Q: What does HSE06-D3(BJ)//r2SCAN+rVV10 give for acetylacetone (enol) adsorbed on amorphous SiO2 surface bearing 4.1 OH groups per nm² (1.45 nm² cell) (remark: not checked against measurements; one patch of a glass that a learned potential made; the slab has a lower form)?
A: The energy of molecular adsorption, with negative values meaning bound is -1.18 eV.